compound; case; functional; remark; q_Bader(attacked Y) [e]; Bader charge on the leaving O atom [e]; Bader charge on the O atom of the molecule [e]; q_Bader(transferred H) [e]
Y2O3 glass; reaction Y-O + H2O → Y-OH + H-O of one molecule with one Y-O bond, at one 2.27 Å bond picked for a low product and as typical, with the attacked Y bonded to 7 O, and the leaving O to 4 Y at angles of 93°, 123° and 133° to the bond, with the molecule beside it, before it reacts; r2SCAN+rVV10; "a learned potential made the glass; other bonds change too"; 2.26; -1.44; -1.38; 0.61
Y2Si2O7 glass; reaction Y-O + H2O → Y-OH + H-O of one molecule with one Y-O bond, at one 2.32 Å bond picked for a low transition state, with the attacked Y bonded to 8 O, and the leaving O to 1 Si and 2 Y at angles of 100° and 163° to the bond, in the product; r2SCAN+rVV10; "a learned potential made the glass; other bonds change too; the attacked bond doesn't fully break"; 2.32; -1.46; -1.36; 0.63